First-principles data

Formula & Space group & Case & Method & Result \\
\hline
Nb3Co2Al3 & P-62m & - & LDA & electronic density of states near the Fermi level (within about 0.2 eV) 1.057 states/eV per atom; highest spin moment of any atom 0.000 μ_B \\
Au3AgZn4 & #166 & - & MS-B86bl & electronic density of states near the Fermi level (within about 0.2 eV) 0.236 states/eV per atom \\
NbW4Mo & C2/m & - & r2SCAN & electronic density of states near the Fermi level (within about 0.2 eV) 0.374 states/eV per atom \\
Pd2Sn3 & P-3m1 & - & WC & electronic density of states near the Fermi level (within about 0.2 eV) 0.456 states/eV per atom \\
TiVSi & #129 & -1% uniaxial deformation along [100] & HSEsol & electronic density of states near the Fermi level (within about 0.2 eV) 0.405 states/eV per atom; E_strained − E_unstrained -0.587 meV/atom; σ (uniaxial, tension positive) 1.280 GPa \\
Ir5Pt & #65 & - & PBEsol & electronic density of states near the Fermi level (within about 0.2 eV) 0.996 states/eV per atom; GH 208.3 GPa; polycrystalline Young's modulus (Hill) 525.7 GPa; Hill-averaged Poisson ratio 0.262; polycrystalline longitudinal sound velocity 5.355 km s⁻¹; transverse elastic wave velocity in the polycrystal 3.042 km s⁻¹ \\
Cu2PS4 & #121 & - & HSE06 & electronic density of states near the Fermi level (within about 0.2 eV) 0.738 states/eV per atom \\
WRu2Ag & #40 & cell parameters taken from WRu2Ir & r2SCAN & electronic density of states near the Fermi level (within about 0.2 eV) 0.740 states/eV per atom \\
WVS2Se2 & #156 & - & LDA (VWN) & electronic density of states near the Fermi level (within about 0.2 eV) 0.479 states/eV per atom; spin polarisation near the Fermi level -15.34 %; highest spin moment of any atom 0.391 μ_B \\
MgScAuCu & #216 & - & HSE06 & electronic density of states near the Fermi level (within about 0.2 eV) 0.481 states/eV per atom; mean Fermi speed 7.031 10⁵ m/s \\
TaW4Ru & P-3m1 & - & HSE06 & electronic density of states near the Fermi level (within about 0.2 eV) 0.543 states/eV per atom \\
V3AuCu & I4mm & - & HSE06 & electronic density of states near the Fermi level (within about 0.2 eV) 0.570 states/eV per atom \\
ordered Ga0.75Al0.25P0.5Sb0.5 & #156 & - & r2SCAN & electronic density of states near the Fermi level (within about 0.2 eV) 0.020 states/eV per atom \\
Ag2CdVTe4 & #121 & - & HSE06 & electronic density of states near the Fermi level (within about 0.2 eV) 0.289 states/eV per atom; spin polarisation near the Fermi level 61.79 %; highest spin moment of any atom 2.010 μ_B \\
NiPd2In3 & #164 & cell parameters taken from Pd2PtIn3 & r²SCAN+rVV10 & electronic density of states near the Fermi level (within about 0.2 eV) 0.392 states/eV per atom \\
SrY3Zn2 & #123 & - & r2SCAN & electronic density of states near the Fermi level (within about 0.2 eV) 1.290 states/eV per atom; unscreened plasma energy averaged over polarisation directions 2.988 eV; ħω_p,ab 3.280 eV; ωp ∥ c 2.294 eV; ρ0λ averaged over transport directions 15.17 10⁻¹⁶ Ω m²; in-plane ρλ product 13.04 10⁻¹⁶ Ω m² \\